{"compound": "Mg2Cd4S3Se3", "space_group": "P3m1", "method": "AM05", "calculated widest gap near the Fermi level [eV]": 1.103, "calculated gap between filled and empty levels [eV]": 1.103}
{"compound": "BaCa2MgSi2O8", "space_group": "#147", "method": "TASK", "calculated widest gap near the Fermi level [eV]": 7.662, "calculated gap between filled and empty levels [eV]": 7.662}
{"compound": "SrB2S4", "space_group": "#148", "method": "HSE06", "calculated widest gap near the Fermi level [eV]": 3.854, "calculated gap between filled and empty levels [eV]": 3.854}
{"compound": "YSeF", "space_group": "P21/m", "system": "Sb substituting for Se (site 4 of 4), 1 in 16", "method": "PBE0", "remark": "doubtful: the run may have ended in a false, metastable or unconverged electronic or spin state", "calculated widest gap near the Fermi level [eV]": 1.660, "calculated gap between filled and empty levels [eV]": 0.326}
{"compound": "Sn3PtS4Se4", "space_group": "#1", "method": "LDA", "calculated widest gap near the Fermi level [eV]": 0.433, "calculated gap between filled and empty levels [eV]": 0.433}
{"compound": "SrHfO3", "space_group": "R-3c", "method": "HSE06", "calculated widest gap near the Fermi level [eV]": 5.777, "calculated gap between filled and empty levels [eV]": 5.777, "experiment": "SrHfO3 (cubic perovskite, Pm-3m): band gap = 6.1 eV"}
{"compound": "HgGa2Se2Te2", "space_group": "C2", "system": "Bi substituting for Te, 1 in 10", "method": "HSE06", "calculated widest gap near the Fermi level [eV]": 0.975, "calculated gap between filled and empty levels [eV]": 0.000}
{"compound": "Mg15PdC8", "space_group": "#216", "method": "HSE06", "calculated widest gap near the Fermi level [eV]": 0.982, "calculated gap between filled and empty levels [eV]": 0.000}
{"compound": "Ga3AlP2As2", "space_group": "Fmm2", "system": "S substituting for P, 1 in 8", "method": "HSE06", "calculated widest gap near the Fermi level [eV]": 1.761, "calculated gap between filled and empty levels [eV]": 0.000}
{"compound": "Cd2Hg2ZnS5", "space_group": "#119", "method": "HSE06", "calculated widest gap near the Fermi level [eV]": 1.526, "calculated gap between filled and empty levels [eV]": 1.526}
{"compound": "Cd2Zn3S2Se3", "space_group": "Imm2", "system": "In substituting for Zn (next to 2 S and 2 Se), 1 in 9", "method": "HSE06", "remark": "doubtful: a hybrid seldom loses a moment, so this one has probably kept a false state from its start", "calculated widest gap near the Fermi level [eV]": 1.636, "calculated gap between filled and empty levels [eV]": 0.000, "net spin moment of the cell [μB]": 0.000, "largest spin moment on one atom [μB]": 0.000}
{"compound": "ordered Sn0.5Ge0.5", "space_group": "#4", "method": "HSE06", "calculated widest gap near the Fermi level [eV]": 0.233, "calculated gap between filled and empty levels [eV]": 0.233}